DFT-PBEsol gives TiV3O8 (space group P2/m) (at 10 GPa) a net magnetization of 0.25 μB per atom.

DFT-PBEsol predicts that Na2MnGeS4 (space group I-42m) has a net magnetization of 0.00 μB per atom.

DFT-HSE06 gives MnNiF4 (space group No. 65) a net magnetization of 0.50 μB per atom.

DFT-HSE06 gives an ultrathin sheet of VSSe a net magnetization of 0.33 μB per atom.